| formula | symmetry | theory | elastic tensor component C44 [GPa] | elastic tensor component C55 [GPa] | elastic tensor component C66 [GPa] |
|---|---|---|---|---|---|
| AlZn5Ti2 | No. 55 | r2SCAN meta-GGA | 90.5 | 90.6 | 50.0 |